Simulation summary

H adatom on the Rh(111) surface with an initial H areal density of 10.2 nm⁻², 1.57 nm² cell / optB88-vdW//rev-vdW-DF2 (remark: the same calculation in rev-vdW-DF2 missed its lab check on clean surfaces) / formation energy referenced to gas-phase H2: -0.41 eV
TiI2 adsorbed on Si/Ti-terminated Ti5Si3(0001) / rev-vdW-DF2 (remark: this method missed its lab check; some starts fell apart, so it may be short-lived) / formation energy referenced to solid Ti and gas-phase HI and H2: -4.96 eV
MoO2(C2H5)Br on the (110) surface of molybdenum / RPBE//rev-vdW-DF2 (remark: the same calculation in rev-vdW-DF2 missed its lab check) / reaction energy of formation from solid molybdenum and the gases HBr, CH4, H2O and H2: -1.08 eV
oxygen vacancy (V_O) close to the interface between amorphous Al2O3 and amorphous In3GaZn2O8, 1.2 Å into the amorphous Al2O3 from interface 1, at a site bonded to 3 Al, Fermi level at the VBM of amorphous In3GaZn2O8, against O2 molecules / DFT-r2SCAN (remark: one site in one model; not checked against measurements) / defect formation energy in charge state +1: 4.70 eV / defect formation energy in charge state 0: 6.83 eV
Si(CH3)(CHCH2) adsorbed on Cu(111) / RPBE//rev-vdW-DF2 (remark: the same calculation in rev-vdW-DF2 missed its lab check) / reaction energy to form it from the gases CH4, SiH4 and H2: 3.45 eV
interstitial Cl in amorphous In-Ga-O with an In/Ga atomic ratio of 1/5, at a site where it rests at charge -1 as a chloride ion, with Cl bonded to Ga at 2.38 Å, Ga at 2.56 Å, Fermi level at the conduction band minimum, against ½Cl2 / HISS (remark: a learned potential made the glass; not checked against measurements; one site in one model; includes a lasting rearrangement of the glass) / formation energy in charge state -1: -1.17 eV
surface-bound CCC on aluminum-terminated Al3Ta(110) / rev-vdW-DF2 (remark: this method missed its lab check) / formation energy with CH4(g) and H2(g) as reference states: 4.41 eV
one absorbed water molecule (undissociated or split into a hydroxyl pair) in amorphous InGaZnO4 prepared at a cooling rate of 270 K/ps, at a site beside a void where it rests at charge 0 as two hydroxyls, with O bonded to Ga at 1.91 Å, In at 2.22 Å, Zn at 2.35 Å, and O bonded to Zn at 2.00 Å, Zn at 2.06 Å, In at 2.25 Å, Fermi level at the conduction band minimum, against water vapour / HSE06 (relaxed in HSE06) (remark: a learned potential made the glass; not checked against measurements, and a related check on crystals missed; without dispersion; one site in one model; includes a lasting rearrangement of the glass) / formation energy in charge state 0: -1.36 eV
CH3CH2CH2CH2 on the (111) surface of iridium / RPBE//rev-vdW-DF2 (remark: the same calculation in rev-vdW-DF2 missed its lab check) / formation energy with CH4(g) and H2(g) as reference states: 3.31 eV
CH2C(C)O on the (0001) surface of ruthenium / RPBE//rev-vdW-DF2 (remark: the same calculation in rev-vdW-DF2 missed its lab check) / reaction energy to form it from the gases CH4, H2O and H2: 4.55 eV
fluorine interstitial defect in amorphous In-Ga-Zn oxide of metal composition In:Ga:Zn = 1:2:1, at a site where it rests at charge -1 as a fluoride ion, with F bonded to Ga at 1.91 Å, Fermi level at the conduction band minimum, against ½F2 / HISS (remark: a learned potential made the glass; not checked against measurements; one site in one model) / formation energy in charge state -1: -3.80 eV
interstitial F in amorphous In-Zn-O with an In/Zn atomic ratio of 1/5, at a site where it rests at charge -1 as a fluoride ion, with F bonded to Zn at 1.99 Å, Zn at 2.15 Å, Zn at 2.15 Å, Fermi level at the conduction band minimum, against ½F2 / HISS (remark: a learned potential made the glass; not checked against measurements; one site in one model) / formation energy in charge state -1: -3.52 eV